Cu3SeS (P63mc); r²SCAN; Se-site Vzz: -5.91 ×10²¹ V/m²; Se-site field-gradient asymmetry parameter: 0.00; S-site Vzz: 2.17 ×10²¹ V/m²; S-site field-gradient asymmetry parameter: 0.00; absolute value of the nuclear quadrupole coupling constant of sulfur: 3.64 MHz; highest pure quadrupole resonance frequency of sulfur: 1.82 MHz
Sr4GeS5 (I4); r2SCAN+rVV10; number of electrons in occupied 4s states per Ge atom: 1.9; VBM-referenced center of mass of the occupied Ge 4s partial DOS: -5.90 eV; number of electrons in occupied 4p states per Ge atom: 1.8; number of electrons in occupied 3p states per S atom: 5.3; VBM-referenced center of mass of the occupied S 3p partial DOS: -1.60 eV
Cs2Li14Pb3O14 (Immm); r2SCAN shifted to the HSE06 gap; refractive index n (λ → ∞): 1.89; ion-clamped dielectric constant: 3.57; n at 589 nm: 1.94; Δn(λ → ∞): 0.035; birefringence Δn at 589 nm: 0.040; Abbe number Vd: 21
K2Mn2O3 (P21/c); r2SCAN+U; number of electrons in occupied 3p states per K atom: 5.9; VBM-referenced center of mass of the occupied K 3p partial DOS: -13.72 eV; number of electrons in occupied 3d states per Mn atom: 5.2; VBM-referenced center of mass of the occupied Mn 3d partial DOS: -2.58 eV; number of electrons in occupied 2p states per O atom: 5.3; VBM-referenced center of mass of the occupied O 2p partial DOS: -2.88 eV
B19 AuCd (Pmma); r²SCAN; R(450 nm): 82 %; R(550 nm): 82 %; R(633 nm): 79 %; R(650 nm): 78 %
Mg3Ir2PdIn3 (P-62m); r²SCAN; nearest-neighbour bond length d(Ir–In): 2.74 angstrom; nearest-neighbour bond length d(Pd–In): 2.74 angstrom; nearest-neighbour bond length d(Mg–Ir): 2.86 angstrom
Cu2IrGa (P4/mmm); r²SCAN; number of electrons in occupied 3d states per Cu atom: 9.7; centroid of the occupied Cu 3d PDOS (EF = 0): -3.13 eV; number of electrons in occupied 5d states per Ir atom: 8.3; centroid of the occupied Ir 5d PDOS (EF = 0): -2.83 eV; number of electrons in occupied 4s states per Ga atom: 1.2; centroid of the occupied Ga 4s PDOS (EF = 0): -7.56 eV
CuTa2O6 (P-1); HSE; largest magnitude of the magnetisation integrated over one Cu-centred atomic sphere: 0.77 Bohr magnetons
Na2Ga2GeSe6 (Fdd2); r2SCAN+rVV10; number of electrons in occupied 4p states per Se atom: 4.6; VBM-referenced center of mass of the occupied Se 4p partial DOS: -1.86 eV
TaNb2Co9 (R-3m); r²SCAN; abs(m_spin) on Ta (SOC): 0.28 Bohr magnetons; abs(m_spin) on Nb (SOC): 0.34 Bohr magnetons; total ms (with SOC): 5.61 μB per formula unit
CuScW2O8 (P-1); r²SCAN; nearest-neighbour bond length d(W–O): 1.78 angstrom; nearest-neighbour bond length d(Cu–O): 1.82 angstrom; nearest-neighbour bond length d(Sc–O): 2.10 angstrom
AgCr2S4 (C2/m); r²SCAN (remark: elastically unstable); ρ: 4.39 g/cm3
ScIr2Al (P4/mmm); r²SCAN; R(450 nm): 47 %; R(550 nm): 48 %; R(633 nm): 47 %; R(650 nm): 47 %
LaFeWO6 (Pc); r2SCAN+U; calculated E_gap: 2.4 eV
NaLiTiS3 (P21/m); r²SCAN; ΔE(VB1–VB2): 0.21 eV
LaY2Rh3 (P-3m1); r²SCAN; average La Bader charge: 1.30 e; average Y Bader charge: 1.62 e; average Rh Bader charge: -1.51 e
Sc8RhAg2 (C2/m); r²SCAN; Rh-site Vzz: -8.06 ×10²¹ V/m²; Rh-site field-gradient asymmetry parameter: 0.12; Ag-site Vzz: -8.36 ×10²¹ V/m²; Ag-site field-gradient asymmetry parameter: 0.38
K2Cu3FeF12 (P-1); r2SCAN+U; nearest-neighbour bond length d(Cu–F): 1.86 angstrom; nearest-neighbour bond length d(Fe–F): 1.86 angstrom; nearest-neighbour bond length d(K–F): 2.54 angstrom
Ti6Rh2Al (C2/m); r²SCAN; Js: 0.20 T; spin polarization at the Fermi level: -2 %
PbGd2Br2 (P-3m1); HSE; calculated E_gap: 0.2 eV
Ca2LaAg6 (P6/mmm); r²SCAN; bulk modulus K: 50 GPa
Tl2CePuS4 (P2/m); r2SCAN+rVV10; average volume per atom: 28 Å³/atom
K3NaFeCl6 (C2/c); r2SCAN+U+rVV10; Na-site Vzz: -0.61 ×10²¹ V/m²; Na-site field-gradient asymmetry parameter: 0.07; absolute value of the nuclear quadrupole coupling constant of sodium: 1.53 MHz; highest pure quadrupole resonance frequency of sodium: 0.767 MHz; Fe-site Vzz: 20.3 ×10²¹ V/m²; Fe-site field-gradient asymmetry parameter: 0.10
Co3MnS4 (P-43m); r²SCAN; energy above hull (E_hull): 132 meV per atom; E_coh: 4.18 eV/atom; ρ: 3.87 g/cm3
Y5As4S (I4/m); r²SCAN; intraband plasma frequency: 3.48 eV; √⟨v_F²⟩: 7.78 ×10⁵ m/s; resistivity–mean free path product (ρλ): 31.9 ×10⁻¹⁶ Ω m²; lowest Drude plasma frequency: 3.43 eV; largest principal value of ωp: 3.60 eV; ρλ product along the best axis: 29.8 ×10⁻¹⁶ Ω m²
La3Au4Al2 (C2/m); r²SCAN; nearest-neighbour bond length d(Au–Al): 2.60 angstrom; nearest-neighbour bond length d(La–Au): 3.13 angstrom
Na2Lu(CO3)2F (C2/c); r²SCAN; average Na Bader charge: 0.90 e; average Lu Bader charge: 2.30 e; average C Bader charge: 2.35 e; average O Bader charge: -1.33 e; average F Bader charge: -0.82 e
Y7C3OI6 (Pmma); r2SCAN+rVV10; nearest-neighbour bond length d(Y–O): 2.16 angstrom; nearest-neighbour bond length d(Y–C): 2.48 angstrom; nearest-neighbour bond length d(Y–I): 2.98 angstrom
MgAl2O4 (R3m); r²SCAN; elastic tensor component C11: 377 GPa; elastic tensor component C12: 127 GPa; elastic tensor component C13: 97.0 GPa; elastic tensor component C33: 402 GPa; elastic tensor component C44: 93.9 GPa; elastic tensor component C14: 42.5 GPa
SrAl2 (P4/nmm); r²SCAN; imaginary part of the interband dielectric function at 0.5 eV: 13; imaginary part of the interband dielectric function at 0.75 eV: 11; imaginary part of the interband dielectric function at 1 eV: 15; imaginary part of the interband dielectric function at 1.25 eV: 24; imaginary part of the interband dielectric function at 1.5 eV: 28; imaginary part of the interband dielectric function at 2 eV: 34
Pd5AuZn6 (Cmmm); r²SCAN; average volume of palladium atoms by Bader partitioning: 16.7 Å³; average volume of gold atoms by Bader partitioning: 19.2 Å³; average volume of zinc atoms by Bader partitioning: 11.3 Å³
NaSrZn2F8 (I-4); r²SCAN; Sr 4d PDOS at EF (states/eV/Sr atom): 0.034; Zn 3d PDOS at EF (states/eV/Zn atom): 1.10; F 2p PDOS at EF (states/eV/F atom): 0.72